Computed values

Ca2AsI (R-3m) by HSE06 -> theoretical bandgap 2.2 eV